{"compound": "hydroxylated α-cristobalite SiO2(101) (single silanols, 4.9 OH/nm²)", "system": "band of the Si-O stretch of OH bonded to Si (mixed with the bend of OH bonded to Si; motion of the slab's own bonds; one mode per cell) at the reacting site before the step O-MoCl3(OH)* + H2O → O-MoCl2(OH)2* + HCl (earlier: MoCl5 binds at O-H and loses Cl as HCl, then H2O replaces the grafted group's Cl with OH, releasing HCl), 1.6 nm² per periodic cell", "method": "r2SCAN+rVV10", "remark": "not checked against measurements", "IR intensity per cell with the field normal to the surface [km/mol]": 30}